DFT results

Within r2SCAN+SOC, a gold-for-magnesium substitution (Au(Mg)) (14-fold site) in BaMg6Al2 [P4/mmm, #123] (doped with 8.33% gold) is found to have a N(E) within ~0.4 eV of EF of 0.420 states/eV per atom.
MgHfCuZn [F-43m, #216] was studied in r2SCAN, where its N(E) within ~0.4 eV of EF equals 0.333 states/eV per atom.